Computed values

Formula	Space group	System	Theory	Remark	Result
Fe2PtAl3	P4/mmm	(110) surface, 8.2 Å film	PBEsol+DMFT	-	largest lasting magnetic moment of any d shell in the paramagnetic regime 1.468 μ_B; largest unscreened (instantaneous) d-shell local moment 2.100 μ_B; mass enhancement factor 2.692
kesterite copper zinc germanium sulfide	I-4, #82	Ru(Zn) center, sublattice concentration 1/4	r2SCAN	-	total spin magnetic moment of the cell 2 μ_B; maximum atom-resolved spin moment 1.250 μ_B
RbMgSbBr6	P312, #149	(11-20) slab, 3.5 Å thick film	SOGGA	doubtful: the cell's symmetry or starting geometry may have kept it from a lower structure	CBM depth below vacuum 4.12 eV
ordered LiTe0.5S1.5	P21/c, #14	(001) slab, 7.7 Å thick film	HSE06	-	CBM depth below vacuum 4.08 eV
tantalum disulfide	R-3m, #166	-	r2SCAN	-	density of states within about 0.4 eV of the Fermi energy 0.433 states/eV per atom
Mn2Fe3Al4	P-3m1	(10-10) surface, 7.1 Å film	PBEsol	-	surface formation energy 2.32 J/m^2
HfTaSnS6	P3m1, #156	I(S) center (site 3 of 6), sublattice concentration 1/24	HSE06+D3(BJ)	-	density of states within about 0.4 eV of the Fermi energy 0.254 states/eV per atom
Ti3V	Cmcm, #63	(010) slab, 8.4 Å thick film	PET-MAD-S 1.6 (machine-learned potential)	-	surface formation energy 1.96 J/m^2
Cu3TaS3Te	R3m, #160	Mn(Cu) center, sublattice concentration 1/12	PBEsol+DMFT	-	largest lasting magnetic moment of any d shell in the paramagnetic regime 3.914 μ_B; largest unscreened (instantaneous) d-shell local moment 3.997 μ_B
Fe13Ge3	Pm-3m, #221	Cr(Fe) center (site 2 of 4), sublattice concentration 1/26	PBEsol	doubtful	density of states within about 0.4 eV of the Fermi energy 0.921 states/eV per atom; spin polarization near the Fermi level 0.84 %; total spin magnetic moment of the cell 43.36 μ_B; maximum atom-resolved spin moment 2.556 μ_B
NaMg2AlSe4	I-42m, #121	(100) slab, 9.4 Å thick film	r2SCAN	-	CBM depth below vacuum 3.66 eV
ordered MgIn4.5Ga0.5	P4/mmm, #123	Sn(Mg) center, sublattice concentration 1/4	r2SCAN	-	substitutional energy 0.55 eV
SnPt2Se6	P-31m, #162	ultrathin sheet, number of layers: 2	HSEsol	-	calculated direct band gap 1.936 eV
Al8As3PSb4	C2	-	PBEsol	-	average volume per atom 25.5 Å³ per atom
Ba2Ag	P-3m1, #164	(10-10) slab, 4.1 Å thick film	r2SCAN+SOC	-	WF 2.33 eV
Hf4Zr4CN7	Cm, #8	V(Zr)^{×} center (site 2 of 4), cell size N_atoms = 48	r2SCAN	-	density of states within about 0.4 eV of the Fermi energy 0.250 states/eV per atom